Computed values

hexagonal CoTiSi (No. 189) (uniaxial strain ∥ [11-20]: -1.2%) was studied in rSCAN, where its density of states within about 0.2 eV of the Fermi level equals 0.636 states/eV per atom.
Within HSE06 hybrid DFT, trigonal PbSi2CGe2 (No. 156) is found to have a lowest optical phonon at the zone centre (negative if imaginary) of 61.62 cm⁻¹.
orthorhombic Bi2Sr2O7 (No. 74) (-1% (010) biaxial strain) was studied in DFT (PBEsol) (remark: without LO-TO splitting), where its top optical phonon equals 670 cm⁻¹.
trigonal Sn2HfS5Se (No. 156) was studied in rVV10, where its calculated smallest direct gap equals 0.975 eV.
Within r2SCAN meta-GGA, trigonal TiHfGe2C4 (No. 156) is found to have an energy of formation of 0.09 eV per atom.
Within r2SCAN meta-GGA, hexagonal GaPtBa (No. 194) is found to have an energy of formation of -0.84 eV per atom.
rhombohedral ZnNiAuLa (No. 160) was studied in DFT-LDA, where its density of states within about 0.2 eV of the Fermi level equals 0.561 states/eV per atom and its mean Fermi velocity equals 4.684 10⁵ m/s.
Within DFT (PBEsol), rhombohedral CrBiO3 (No. 167) (remark: not the ground state) is found to have a density of 9.017 g/cm³, a mean distance to the nearest neighbour of 2.043 Å, a lattice constant a of 5.523 Å, a lattice constant c of 12.92 Å and a mean distance from the Bi site to its 3 nearest neighbours of 2.331 Å. In the lab, CrBiO3 (perovskite, C2/c) shows a density of 8.715 g/cm³ (from unit-cell volume).